| compound | space group | case | method | remark | result | observed |
|---|---|---|---|---|---|---|
| SnReS$_4$ | No. 12 | - | PBEsol | - | magnetic moment per atom 0.19 μB per atom | - |
| RbGeBiI$_6$ | No. 149 | - | PET-OMat-S+D3(BJ) (machine-learned potential) | without LO-TO splitting | highest-frequency Γ mode without LO–TO splitting 146 cm^-1 | - |
| Co$_3$Ga$_2$Al | No. 139 | I4/mmm order with 56% unlike pairs | PBEsol | - | formation enthalpy -0.44 eV atom⁻¹ | - |
| Li$_{12}$As$_2$BiP | No. 44 | - | r2SCAN+D4 | - | electron band mass 0.30 m0 | - |
| B2 NiTi | No. 221 | at 4 GPa | r2SCAN | - | lattice parameter along the a axis 2.967 Å; density 6.773 g/cm^3; mean distance to the closest neighbouring atom 2.570 Å; min. Ti–1NN distance 2.570 Å; d$_{max}$ from Ti to its first coordination shell 2.570 Å; volume change -2.181 % | NiTi (high-temperature phase, Pm-3m) at ambient pressure: density = 6.45 g/cm³ (Nitinol, near-equiatomic); NiTi (B2, Pm-3m) at ambient pressure: a = 3.01 Å (approximate value, 50 at.% Ni) |
| Ba$_4$Hf$_3$Se$_{10}$ | No. 139 | - | LDA | doubtful: it includes the strain energy of another functional's geometry | formation enthalpy -1.67 eV atom⁻¹ | - |
| Ag$_2$PbMo$_2$O$_8$ | No. 166 | - | HSE06 | - | calculated minimum direct energy gap 3.893 eV | - |
| HfTi$_3$O$_8$ | No. 8 | -1% biaxial strain in the (100) plane | r2SCAN | - | lattice parameter along the a axis 10.66 Å; lattice parameter b 3.807 Å; unit cell dimension c 7.579 Å; density 5.194 g/cm^3; mean distance to the closest neighbouring atom 1.933 Å; min. Hf–1NN distance 1.982 Å | - |
| SrCa3Cu4 | P3m1 | +2% uniaxial strain along [1-100] | PET-OMAD-S (machine-learned potential) | - | E(ε) − E(0) 1.583 meV per atom; uniaxial stress σ (positive in tension) 0.944 GPa | - |
| V$_8$CrMo | No. 12 | - | PBEsol | - | average volume per atom 13.0 Å³/atom | - |
| Al$_5$N$_2$PAs$_2$ | No. 44 | - | PBEsol | - | formation enthalpy -0.64 eV atom⁻¹ | - |
| FePtCu | No. 44 | spins parallel | PBEsol | - | lattice parameter along the a axis 2.677 Å; lattice parameter b 3.658 Å; unit cell dimension c 7.826 Å; density 13.63 g/cm^3; mean distance to the closest neighbouring atom 2.593 Å | - |
| TaMoRu2Ni2Si6 | Cm | [001] axis strained uniaxially by +2% | PET-OMAD-S (machine-learned potential) | - | average volume per atom 14.7 Å³/atom | - |
| LiCu2TaSeS3 | Ima2 | - | HSE06 | - | average volume per atom 24.1 Å³/atom | - |
| MoSbF$_6$ | No. 148 | - | PBEsol | - | lattice parameter along the a axis 5.491 Å; unit cell dimension c 14.89 Å; density 4.250 g/cm^3; mean distance to the closest neighbouring atom 2.065 Å | - |
| MnFe$_3$ | No. 51 | +1.5% uniaxial strain along [100] | r2SCAN | - | density of states within about 0.2 eV of the Fermi energy 0.746 states/eV per atom; spin polarisation near the Fermi level -60.92 %; largest local spin magnetic moment μ$_{spin}$ 3.587 μB; E(ε) − E(0) 2.122 meV per atom; uniaxial stress σ (positive in tension) -2.735 GPa | - |